O hopping along Si⁰-Si²⁺-O at a Si(001)/SiO2 interface, model B (entry 32: Si-Si 2.38 Å, Si-O-Si 143°) at +5.2% strain was studied in PET-MAD (a learned potential), where its net energy change on hopping equals 5.10 eV and its activation energy for migration equals 5.10 eV. S migrating along Ge-Si¹⁺-O (Ge substituting for Si⁰) at the Si(110)/SiO2 interface (model C, entry 45, Si-Si bond length 2.39 Å, Si-O-Si bond angle 141°) was studied in HSE06 (CP2K, on a learned potential's structure), where its net energy change on hopping equals 1.68 eV and its activation energy for migration equals 2.05 eV. Within PET-MAD (a learned potential), N migration along the Si⁰-Si³⁺-O path at the Si(001)/SiO2 interface under +0.4% strain (model B, entry 5, Si-Si bond length 2.34 Å, Si-O-Si bond angle 137°) is found to have a net energy change on hopping of 6.27 eV and an activation energy for migration of 6.41 eV. C hopping along O-Si⁴⁺-O at a Si(110)/SiO2 interface, model A (around 8: Si-O-Si 129° and 153°) at +6.0% strain was studied in HSE06, where its net energy change on hopping equals -0.850 eV and its activation energy for migration equals 1.86 eV. Within PET-MAD (a learned potential), the Si diffusion step in model E of non-crystalline SiO2 subjected to +1.5% strain (O-Si⁴⁺-O route around site 25, Si-O-Si bridges at 120° and 124°) is found to have a net energy change on hopping of 0.295 eV and an activation energy for migration of 1.52 eV. Within PET-MAD (a learned potential), beryllium diffusion via the O–Si⁴⁺–O path around site 23 (∠Si–O–Si = 139° and 128°) in Si(110)/SiO2 interface model B is found to have a net energy change on hopping of -0.703 eV and an activation energy for migration of 0.623 eV. the phosphorus diffusion step along an O-Si⁴⁺-O unit in the amorphous SiO2 network (structure B, around site 140, 164° and 145° Si-O-Si bridges) was studied in PET-MAD (a learned potential), where its net energy change on hopping equals -0.168 eV and its activation energy for migration equals 0.385 eV. P hopping along O-Ge(for Si⁴⁺)-O at a Si(001)/SiO2 interface, model A (around 32: Si-O-Si 167° and 165°) was studied in HSE06, where its net energy change on hopping equals -0.245 eV and its activation energy for migration equals 0.601 eV. Within PET-MAD (a learned potential), Li migration along the Si⁰–Si²⁺–O path at the Si(001)/SiO2 interface (model A, entry 12, Si–Si distance 2.33 Å, Si–O–Si angle 138°) is found to have a net energy change on hopping of -0.860 eV and an activation energy for migration of 0.284 eV. Within PET-MAD (a learned potential), the Si²⁺–N_O–Si⁴⁺ jump of B across site 32 (∠Si–O–Si = 168°) in model B of the Si(001)/SiO2 interface at a strain of +7.0% is found to have a net energy change on hopping of 0.306 eV and an activation energy for migration of 2.85 eV. Within PET-MAD (a learned potential), C diffusion via CH2–Si⁴⁺–CH2 (CH2 on O sites) around site 24 in Si(110)/SiO2 interface model D (∠Si–O–Si = 141° and 124°) is found to have a net energy change on hopping of 3.00 eV and an activation energy for migration of 4.52 eV. Within HSE06 (VASP, on a learned potential's structure), Sb migration along the Si⁰–Si²⁺–O path at a thick Si(001)/SiO2 interface (model C, entry 30, Si–Si bond length 2.33 Å, Si–O–Si bond angle 141°) is found to have a net energy change on hopping of -0.514 eV and an activation energy for migration of 1.65 eV. the Ge(Si3+ site)-O-Si4+ migration pathway of gallium in Si(110)/SiO2 interface structure A (strain +1.0%, system charge +1, across #1, Si-O-Si = 125 deg) was studied in PET-MAD (a learned potential), where its net energy change on hopping equals 1.34 eV and its activation energy for migration equals 1.46 eV. the Si²⁺–O–Si⁴⁺ migration pathway for S across bridge #21 (150° angle at O) at the Si(001)–SiO2 interface (model B) subjected to +2.0% strain was studied in PET-MAD (a learned potential), where its net energy change on hopping equals 0.270 eV and its activation energy for migration equals 1.21 eV. Pt migration along Si⁴⁺-O-Si⁴⁺ in amorphous SiO2 (model A, across site 19, Si-O-Si angle 132°) was studied in PET-MAD (a learned potential), where its net energy change on hopping equals -0.206 eV and its activation energy for migration equals 0.191 eV. Within HSE06, O diffusion at the SiO2/Si(001) interface via the CH2–Si⁴⁺–CH2 path with both CH2 groups replacing O (model A, around 10, ∠Si–O–Si = 134° and 118°, ε = +7.0%) is found to have a net energy change on hopping of -0.396 eV and an activation energy for migration of 4.31 eV. Within PET-MAD (a learned potential), O hopping along NH(for O)-Si⁴⁺-CH2(for O) in amorphous SiO2, model D (around 18: Si-O-Si 116° and 148°) is found to have a net energy change on hopping of -1.32 eV and an activation energy for migration of 3.47 eV. Within PET-MAD (a learned potential), O hopping along Ge(for Si⁰)-Si²⁺-CH2(for O) at a Si(001)/SiO2 interface, model A (entry 10: Si-Si 2.37 Å, Si-O-Si 138°) at +3.0% strain is found to have a net energy change on hopping of 0.946 eV and an activation energy for migration of 3.51 eV. Within r2SCAN (VASP, on a learned potential's structure), B migration along the O–Si⁴⁺–O path in a-SiO2 containing an oxygen vacancy (around site 13, Si–O–Si angles 120° and 151°) is found to have a net energy change on hopping of -0.502 eV and an activation energy for migration of 2.41 eV. Within r2SCAN (VASP, relaxed, arrangements: 3, test path: True), S migration along the Sn–Se–Ge path at the Si(111)/SiO2 interface, with Sn, Se and Ge replacing Si¹⁺, O and Si⁴⁺, respectively (model C, across 30, Si–O–Si angle 144°) is found to have a net energy change on hopping of 0.00780 eV and an activation energy for migration of 0.966 eV. Si hopping along C(for Si³⁺)-O-C(for Si⁴⁺) at a Si(001)/SiO2 interface, model A (across 28: Si-O-Si 167°) was studied in PET-MAD (a learned potential), where its net energy change on hopping equals -3.37 eV and its activation energy for migration equals 0.27 eV. the Se jump across Si(II)-O-Si(IV) bridge no. 15 (bond angle 142°) in model A of the SiO2/Si(001) interface with total charge +1 was studied in PET-MAD (a learned potential), where its net energy change on hopping equals 0.591 eV and its activation energy for migration equals 0.649 eV. Within PET-MAD (a learned potential), B hopping along Si²⁺-Si²⁺-CH2(for O) at a Si(110)/SiO2 interface, model A (entry 42: Si-Si 2.34 Å, Si-O-Si 145°) at -1.2% strain is found to have a net energy change on hopping of 0.0201 eV and an activation energy for migration of 0.33 eV. the As jump across site 6 (∠Si–O–Si = 131°) along Si³⁺–O–Si⁴⁺ in model A of the Si(110)–SiO2 interface was studied in PET-MAD (a learned potential), where its net energy change on hopping equals 0.191 eV and its activation energy for migration equals 0.807 eV. Within PET-MAD (a learned potential), Si hopping along Ge(for Si²⁺)-O-Si²⁺ at a Si(001)/SiO2 interface, model A (across 10: Si-O-Si 139°) at +8.0% strain is found to have a net energy change on hopping of 0.868 eV and an activation energy for migration of 1.99 eV. Ge migration along O–Si⁴⁺–O at the Si(001)/SiO2 interface (model A, site 19, Si–O–Si angles 144° and 155°) was studied in PET-MAD (a learned potential), where its net energy change on hopping equals 1.05 eV and its activation energy for migration equals 1.87 eV. S migration along the O–Si⁴⁺–NH path (NH replacing O) in a-SiO2 (model A, around 28, Si–O–Si angles of 126° and 147°) was studied in HSE06 (CP2K, on relaxed structures), where its net energy change on hopping equals -0.952 eV and its activation energy for migration equals 2.70 eV. Within PET-MAD (a learned potential), the S hop via Si(0)–Si(II)–CH2 (CH2 substituting for O) in Si(110)/SiO2 interface model H (entry 20, Si–Si = 2.40 Å, Si–O–Si = 129°) at a strain of +3.0% is found to have a net energy change on hopping of 1.06 eV and an activation energy for migration of 2.91 eV. Ge hopping along CH2(for O)-Si⁴⁺-CH2(for O) at a Si(110)/SiO2 interface, model D (around 6: Si-O-Si 127° and 123°) was studied in r2SCAN (VASP, relaxed), where its net energy change on hopping equals -0.882 eV and its activation energy for migration equals 0.303 eV. rubidium moving from the NH-substituted O site past Si⁴⁺ to O in non-crystalline SiO2 (model A, Si–O–Si angles of 154° and 141° around site 116) was studied in HSE06, where its net energy change on hopping equals 0.787 eV and its activation energy for migration equals 2.82 eV. the silicon diffusion step around site 28 (Si–O–Si = 148° and 148°) of (001)Si/SiO2 interface model A, following NH–Si(IV)–O with NH on one O site was studied in r2SCAN (VASP, relaxed, arrangements: 3, test path: True), where its net energy change on hopping equals -0.639 eV and its activation energy for migration equals 0.69 eV. O hopping along NH(for O)-Ge(for Si⁴⁺)-CH2(for O) in amorphous SiO2, model B (around 1: Si-O-Si 117° and 130°) at -2.1% strain was studied in HSE06, where its net energy change on hopping equals -1.44 eV and its activation energy for migration equals 2.82 eV.